Calculated properties

[DFT-PBE] BiAlPAs in Pmm2 (remark: doubtful): average DOS within approximately ±0.2 eV of the Fermi level = 0.168 states/eV per atom
[DFT-PBEsol] Ge5Si3 in P3m1: cell length a = 3.934 Å, c-axis length = 12.90 Å, density ρ = 4.297 g/cm3, mean nearest-neighbor separation = 2.399 Å
[DFT-r2SCAN] monoclinic Sc2AlN3 in C2/m, C2/m site ordering, fraction of unlike pairs = 44%: energy per atom referenced to the C2/m-ordered phase with 50% unlike pairs = -29.93 meV atom⁻¹
[DFT-PBE] CsCl-type CoHf, at p = 12 GPa (remark: not the ground state): Fermi velocity averaged over the Fermi surface = 4.243 10⁵ m/s, spin polarisation of the electronic states near the Fermi level = -11.43 %
[PBE+D3(BJ)] Zr2Br3Cl5 in P1, +2% biaxial strain in the (001) plane: theoretical energy band gap = 3.07 eV
[optB88-vdW] tetragonal Ni2CoPtSi8 in P4mm: average DOS within approximately ±0.4 eV of the Fermi level = 0.218 states/eV per atom
[DFT-PBE] orthorhombic NbTiO4 in Pmn2_1: density ρ = 5.002 g/cm3, mean nearest-neighbor separation = 1.989 Å, cell length a = 2.982 Å, b-axis lattice constant = 9.551 Å, c-axis length = 4.774 Å, ⟨d⟩ from the Nb site to its 6 NNs = 2.038 Å
[SevenNet-0 (machine-learned potential)] tetragonal SnSi9 in I-4: shear modulus (VRH average) = 38.71 GPa, E_VRH = 99.84 GPa, C11 = 125.5 GPa, C12 = 53.27 GPa, C13 = 58.33 GPa, C33 = 120.5 GPa
[GW (G0W0@PBE)] SrMg2As2 in P-3m1: theoretical energy band gap = 2.08 eV
[rSCAN] orthorhombic PtTiSi4 in Amm2, fixed TiNiSi4 cell: average DOS within approximately ±0.2 eV of the Fermi level = 0.504 states/eV per atom
[WC] tetragonal Zr2MgCaP4 in P4/mmm: average DOS within approximately ±0.2 eV of the Fermi level = 0.270 states/eV per atom
[GFN1-xTB (tight binding)] trigonal AlGaP2 in P3m1, -2.4% (11-20) biaxial strain: average volume per atom = 21.2 Å^3/atom
[DFT-PBE] orthorhombic Ir5V2Ti in Ibam: largest atomic spin magnetic moment = 0.000 μB
[DFT-PBEsol] tetragonal SnZr2HfO8 in I-4: conduction-band effective mass = 0.90 m0
[MACE-MPA-0+D3(BJ) (machine-learned potential)] CaBeO4 in P21/c: bulk modulus B_0 = 118 GPa
[HSE06@PBE] monoclinic SnGe2O6 in C2, fixed SnSi2O6 cell: theoretical energy band gap = 4.35 eV
[PBE+D3(BJ)] monoclinic SnSiO4 in C2, -1.2% (010) biaxial strain (remark: doubtful): hole effective mass (harmonic mean over directions) = 4.978 m0
[DFT (LDA)] hexagonal lithium zinc antimonide in P6_3mc, uniaxially strained by +1.2% along [010] (remark: doubtful): conduction-band effective mass = 0.13 m0
[SevenNet-l3i5 (machine-learned potential)] hexagonal Hf2N2S in P6_3/mmc: average volume per atom = 14.3 Å^3/atom
[DFT-PBEsol] trigonal Bi2VCr in P-3m1, +1.6% (0001) biaxial strain: cell length a = 4.121 Å, c-axis length = 5.995 Å, density ρ = 9.813 g/cm3, mean nearest-neighbor separation = 2.806 Å, smallest first-neighbour distance of bismuth = 2.800 Å, d_max from Bi to its first coordination shell = 2.824 Å
[DFT-r2SCAN] orthorhombic Ca3GeS in Pnma: average volume per atom = 27.7 Å^3/atom
[DFT-PBEsol] rutile titania in P4_2/mnm, -3% (001) biaxial strain: lattice strain perpendicular to the (001) planes = 2.244 %
[DFT-r2SCAN] Ti2CuAl in P4/mmm, +5.4% shear strain between [001] and [110]: average DOS within approximately ±0.2 eV of the Fermi level = 0.933 states/eV per atom, E_strained − E_unstrained = 13.88 meV atom⁻¹, shearing stress = 5.340 GPa
[DFT-PBE] zinc-blende MnN in F-43m, +1% biaxial strain in the (110) plane: average volume per atom = 9.7 Å^3/atom